Computed values

Q: What does r²SCAN give for the orthorhombic NbTaSi (2 1 0) surface [Pnma] (remark: on (210), C next to Nb, H to Nb and Ta)?
A: The barrier to splitting adsorbed CH4 in r2SCAN is 0.35 eV, the barrier to splitting gaseous CH4 in r2SCAN is 0.18 eV and the transition-state energy for splitting CH4 in r2SCAN is 0.18 eV.

Q: What does r²SCAN give for the monoclinic Al₂MgSiN₄ (0 1 0) surface [Pc] (remark: on (010), C nearest to Al, H to N)?
A: The barrier to splitting adsorbed CH4 in r2SCAN is 0.55 eV, the barrier to splitting gaseous CH4 in r2SCAN is 0.32 eV and the transition-state energy for splitting CH4 in r2SCAN is 0.32 eV.

Task: estimate the r²SCAN result for the (1110) surface of TiNi6Pt4ZnAl8 [P4mm] (remark: on the TiNi4Pt2ZnAl4 side of (1 1 10), C next to Ti, H to Pt and Ti).
Answer: barrier to splitting adsorbed CH4 in r2SCAN 0.77 eV, barrier to splitting gaseous CH4 in r2SCAN 0.50 eV and transition-state energy for splitting CH4 in r2SCAN 0.50 eV

Task: estimate the r²SCAN result for the orthorhombic IrNbTa (0 0 1) surface [Cmmm] (remark: on the Nb6Ir5 side of (001), next to Nb).
Answer: barrier to splitting adsorbed CH4 in r2SCAN 0.28 eV and transition-state energy for splitting CH4 in r2SCAN -0.02 eV

Q: What does r²SCAN give for the tetragonal Ti₂Sr₂Sb₂OF₂ (1 0 3) surface [I4/mmm] (remark: on the TiO side of (103), next to Ti)?
A: The barrier to splitting adsorbed CH4 in r2SCAN is 0.89 eV, the barrier to splitting gaseous CH4 in r2SCAN is 0.67 eV, the energy of CH4's fragments side by side in r2SCAN is -0.01 eV and the transition-state energy for splitting CH4 in r2SCAN is 0.67 eV.

Q: What does r²SCAN give for the (111) surface of Mg14Rh6IrCu21 [P-1] (remark: on the IrCu20 side of (111), next to Ir)?
A: The barrier to splitting adsorbed CH4 in r2SCAN is 0.44 eV, the barrier to splitting gaseous CH4 in r2SCAN is 0.32 eV and the transition-state energy for splitting CH4 in r2SCAN is 0.32 eV.